DFT results

We ran r2SCAN on a W-on-Ga substitution in ZB gallium monoarsenide (M$_{tot}$ = 2 μ_B at q = +1, M$_{tot}$ = 1 μ_B at q = 0) (remark: the spin is unsure; such values missed their lab check) and found that its emission width at 0 K (electron capture at charge +1) is 0.09 eV and its emission width at 0 K (hole capture at charge 0) is 0.09 eV.

We ran PBEsol on r2SCAN geometries on Ta-site Re in amorphous TaB$_{2}$ (mean of the per-site values) (remark: not checked against measurements; a learned potential made the glass) and found that its substitution energy (against bulk Re and bulk Ta) is 1.48 eV.

When an In-on-Hf substitution paired with an O-site vacancy in monoclinic hafnium(IV) oxide in P2$_{1}$/c (charge -3, on the O site with 3 Hf at 2.04 to 2.14 Å, atom: O with 2 Hf at 2.02 to 2.08 Å and 1 In at 2.14 Å, 2.1 Å from the defect) is calculated with r2SCAN ΔSCF (remark: such values missed their lab check), the core-level O 1s binding-energy shift (relative to the same site in the perfect crystal) is -0.98 eV, the core-level O 1s binding-energy shift (relative to the mean over O's sites in the perfect crystal) is -1.23 eV, the initial-state part of the O 1s shift (relative to the same site in the perfect crystal) is -0.76 eV and the final-state (screening) part of the O 1s shift (relative to the same site in the perfect crystal) is -0.22 eV.

When N at the Σ9 (114)[1-10] symmetric tilt grain boundary in bcc W (interstitial, 4.69 solute atoms per nm²) is calculated with r2SCAN (remark: the solute changed the boundary's structure), the shortest N-W distance is 2.04 Å, the Bader charge of the N solute is -1.54 e and the expansion normal to the boundary, relative to the clean one is 0.15 Å.

We ran PBE0-D3(BJ)//ωB97X-D3(BJ) on the gas-phase dissociative electron attachment e⁻ + W(CO)4(PMe3) → W(CO)4⁻ + PMe3 (remark: not checked against measurements) and found that its thermochemical threshold energy at 0 K is 0.26 eV.

We ran r2SCAN on Si on La's site next to interstitial O in hexagonal La2O3 in P-3m1 (charge -1, on the O site with 4 La at 2.37 to 2.45 Å) and found that its Bader charge of La (mean over 3 atoms 6.2 Å from the defect's centre) is 2.08 e and its Bader charge of La (one atom 7.4 Å from the defect's centre) is 2.06 e.

We ran HSE06 on a vacancy on an O site with F incorporated, near the interface of SiO$_{2}$ on Si(001) (structure model 3) (1.8 Å into the a-SiO$_{2}$ from interface 1) (remark: one site in one model; its depth differs with its charge; not checked against measurements) and found that its binding energy (positive if bound) relative to a free F atom (charge 0 before and after) is 4.22 eV and its binding energy (positive if bound) relative to a free F atom (Fermi level at the CBM of Si) is 4.28 eV.

We ran r2SCAN on BP (F-43m) with Te on 1.56% of the P sites (6.7×10²⁰ cm⁻³) (periodic array of neutral dopants, at the undoped r2SCAN lattice) (remark: not checked against measurements) and found that its change from spin-orbit coupling in the Fermi level's depth in the band (undoped host with as many electrons in rigid bands) is 0.000 eV.

We ran r2SCAN on r2SCAN+rVV10 geometries on a surface Co atom (bonded to 9 Co, and to Mo of the adsorbate; 0.1 Å below the adsorbate-free surface's top heavy atom) beside the adsorbed product of the step MoO2Cl2 → MoO2Cl* + Cl* on bare (0001)-oriented cobalt surface (at a coverage of 1.19/nm²) (remark: the product may have lower forms) and found that its Bader charge of Co (ground state) is -0.27 e, its Bader charge of Co (with the core hole, counting its charge) is -0.32 e, its local spin moment of Co (ground state) is 1.42 μB and its local spin moment of Co (with the core hole) is 0.29 μB.

We ran r2SCAN on Ti on B's site at the perfect screw dislocation in BN in F-43m (Burgers vector 1/2⟨110⟩, line along ⟨110⟩, lowest core structure found, one defect per 10.2 Å of line) and found that its distance from Ti to its nearest atom (at the core, charge +1) is 1.82 Å, its Löwdin charge of Ti (at the core, charge +1) is 1.32 e, its distance of its best site from the core's centre (charge +1) is 2.5 Å and its excess Voronoi volume of its best site in the clean core (charge +1) is 4.6 %.

We ran r2SCAN-D4/SMD//B3LYP-D4 on the aqueous oxidation of the Si-B bond of SiH2(OH)-BH3⁻ (a cluster model of boron-doped silicon) by ClO⁻ (3 further explicit waters, etchant at 1 mol/L, one-step oxidation) (remark: this method missed its lab check; the change with temperature is unreliable; continuum solvation is poor at so high a charge; only the oxidant's O transfer was searched, and its Cl transfer may be much faster) and found that its log10 of the Eyring rate per bond in s⁻¹ (80 °C, 1 mol/L of etchant) is 3.7.

When the band of the bend of OH bonded to three Al (the lower in wavenumber of 2 such; one mode per cell) at the reacting site before the step O-H* + HfCl4 → O-HfCl3* + HCl on amorphous Al$_{2}$O$_{3}$ slab bearing 7.2 OH per square nanometer of surface (1.1 nm² surface cell) is calculated with r2SCAN+rVV10 (remark: such values missed their lab check in r2SCAN+rVV10; one small patch, and a learned potential made the glass; other bonds also changed, which the equation doesn't show), the harmonic wavenumber is 1128 cm-1.

When the band of the torsion of OH bonded to Hf (one mode per cell) at the reacting site after the step O-HfCl(OH)2* + H2O → O-Hf(OH)3* + HCl (earlier: HfCl4 binds at O-H and loses Cl as HCl, then H2O replaces the grafted group's Cl with OH, releasing HCl (twice)) on (101)-oriented alpha-cristobalite SiO$_{2}$ with 4.9 Q3 Si-OH surface sites per nm² (1.6 nm² surface cell) is calculated with r2SCAN+rVV10 (remark: not checked against measurements; the product may have lower forms; less sure, as it couples to atoms that were held), the infrared intensity (per cell, field normal to the surface) is 26 km/mol.

When the first transition state for cleavage of the Si–Ge bond in the SiGe cluster model Si(OH)$_{2}$F-GeH$_{3}$ by OH⁻ in aqueous solution (3 further explicit waters, etchant at 1 mol/L, associative path; at this point: Si-O forms) is calculated with ωB97M-V/SMD//B3LYP-D4, the Si-Ge Wiberg bond order (bond to the leaving group) is 0.89, the intrinsic atomic orbital charge on the central Si is 1.60 e, the intrinsic atomic orbital charge on the leaving Ge is 0.13 e and the Si-O Wiberg bond order (forming bond) is 0.15.

When an O atom (bonded to 1 Ga and 2 Zn at 1.84 to 2.00 Å) in amorphous oxide of Ga and Zn in the atomic ratio 1:5 (undefected host, quenched structure no. 7) is calculated with r2SCAN (remark: such values missed their lab check; a learned potential made the glass), the quadrupole coupling C_Q of ¹⁷O is 3.46 MHz and the field-gradient asymmetry η is 0.75.

When a surface O atom (bonded to Al, and to Si of the adsorbate; level with the adsorbate-free surface's top heavy atom) beside reacted SiH2Cl2 (split into ClH2Si (on O) and Cl (with no bond to the surface)) on AlN(0001) slab with a mixed top termination of 75% Al–OH and 25% Al–H$_{2}$O (at a coverage of 1.00/nm²) is calculated with HSE06 ΔSCF on r2SCAN+rVV10 geometries (remark: its lab check passed, but had no case like this; the slab has an unscreened polarization field; the surface is metastable, as it has a lower form; the slab's own field lowers the top's lines by roughly 0.55 eV against the substrate's; other products may be lower), the core-level O 1s binding energy (from the vacuum level of the adsorbate-free surface, calibrated to one measured line) is 535.60 eV.